DFT results

Mg4AuZn3 [R-3m], (10-10) slab, 6.6 Å thick film | r2SCAN+SOC (remark: doubtful: it includes the strain energy of another functional's geometry) | surface energy per unit area 0.97 J m-2
HfAuIn [Cmcm], (001) slab, 8.4 Å thick film | mBEEF (remark: doubtful: it includes the strain energy of another functional's geometry) | surface energy per unit area 1.24 J m-2
A15 Mo3Ge, yttrium at the molybdenum position (Y_Mo), 1-in-24 replacement | HSE06 | electronic density of states near the Fermi level (within about 0.4 eV) 0.398 states/eV per atom
Cs4HgP2 [R-3m], neutral phosphorus-on-mercury antisite defect (P_Hg), vs. pure elements, 28 atoms/cell | PBEsol | formation energy 0.38 eV
SnTaO3 [C2], gallium at the tin position (Ga_Sn) (site 2 of 2), 1-in-6 replacement | r2SCAN | lattice parameter along the a axis 5.301 Å | b-axis length 9.181 Å | unit-cell parameter c 6.988 Å | mean distance between the dopant and its 2 nearest neighbours 2.226 Å | change in cell volume per atom -1.042 %
Na2LiScCl6 [R3], neutral Cl vacancy (site 1 of 2), 40-atom cell | r2SCAN+D3(BJ)-ATM | total magnetic moment per cell 1 μB | largest on-site spin moment 0.420 μB
ScIn2Ga3N6 [P3m1], Pb substituting for Ga (site 2 of 3), 16.7% Pb | HSE06 | computed highest occupied to lowest unoccupied eigenvalue gap 0.000 eV
Nb6TeS [Pm-3] | HSE06 | electronic density of states near the Fermi level (within about 0.4 eV) 0.417 states/eV per atom
RbCrO3Cl [P21/c], neutral lithium interstitial defect (Li_i), calculated in a cell of 24 atoms | PBEsol | total magnetic moment per cell 1.001 μB | largest on-site spin moment 0.398 μB
Cu4Ga3FeS8 [C2] | r2SCAN | E_f -0.67 eV per atom
Nb3Au [P4/mmm], (110) slab, 7.1 Å thick film | HISS (remark: doubtful: it includes the strain energy of another functional's geometry) | surface energy per unit area 2.20 J m-2
Mg2Cd3S5 [I-4m2], (100) surface, 4.1 Å film | PBEsol | ionization energy 6.18 eV
Sc2BiSbO8 [Immm] | r2SCAN | bulk modulus B0 179 GPa
Hf6RuGa2 [P-62m], cadmium at the gallium position (Cd_Ga), 1-in-6 replacement | HSE06 (remark: doubtful) | substitutional energy 1.59 eV
SrCuBi [P4/nmm], barium at the strontium position (Ba_Sr), 25% Ba doping | HSE06 | electronic density of states near the Fermi level (within about 0.4 eV) 0.051 states/eV per atom
TiTaFeCo [F-43m] | r2SCAN | total magnetic moment per atom 0.47 μB per atom
BaCa3Pd, slab cut parallel to the (10-10) plane, slab thickness of about 14 Å, indexed in the ordered cell, Ba atoms nearest the surface replaced with La | r2SCAN | electronic density of states near the Fermi level (within about 0.2 eV) 1.060 states/eV per atom
NiSi2 [Fm-3m], (311) slab, 14.6 Å thick film | r2SCAN | electronic density of states near the Fermi level (within about 0.2 eV) 0.191 states/eV per atom
Hf2ZrTi3N6 [Cm], bismuth at the titanium position (Bi_Ti) (site 3 of 3), 16.7% Bi doping | optPBE-vdW | electronic density of states near the Fermi level (within about 0.4 eV) 0.392 states/eV per atom
MgAu4Zn2Al [R-3m], (10-10) slab, 6.5 Å thick film | PET-OMat-S (machine-learned potential) | surface energy per unit area 0.79 J m-2
Nb2AlC MAX phase [P63/mmc], oxygen at the carbon position (O_C), 1-in-8 replacement | r2SCAN | substitutional energy -1.50 eV
TiAuCuIn [F-43m], (110) slab, 6.8 Å thick film | PBEsol | electronic density of states near the Fermi level (within about 0.2 eV) 0.921 states/eV per atom
AgCu2Al [P4mm], (110) slab, 6.5 Å thick film | PBEsol | surface energy per unit area 1.28 J m-2
Pd2NiGe4 [R-3m], (11-20) slab, 9.6 Å thick film | HSE12s | work function φ 4.72 eV
Ge2SiN4 [I-42d], aluminum at the germanium position (Al_Ge), 12.5% Al doping | PBEsol+D3(BJ) | total magnetic moment per cell 1.001 μB | largest on-site spin moment 0.035 μB
Cu3Au-type TiPt3, iridium at the titanium position (Ir_Ti), 1-in-8 replacement | PBEsol (remark: doubtful) | electronic density of states near the Fermi level (within about 0.4 eV) 0.718 states/eV per atom
La2Ir2RuNi [C2/m] | N12 | atomic volume 18.0 Å³ per atom
V2ZnN [R-3m] | PET-OMat-S (machine-learned potential) | atomic volume 11.9 Å³ per atom
V5Cr3, slab cut parallel to the (110) plane, with a thickness of about 8 Å | MS1 | work function φ 4.75 eV
Zr2O [P42/mnm], (001) slab, 8.1 Å thick film | PBEsol | electronic density of states near the Fermi level (within about 0.2 eV) 0.861 states/eV per atom
ScIn2AlO6 [R3], tin at the aluminum position (Sn_Al), 1-in-4 replacement | r2SCAN | lattice parameter along the a axis 5.342 Å | unit-cell parameter c 14.26 Å | mean distance between the dopant and its 6 nearest neighbours 2.091 Å | change in cell volume per atom 3.518 %
Mg2MnGaN4 [Pmn21] | SCAN | largest on-site spin moment 1.790 μB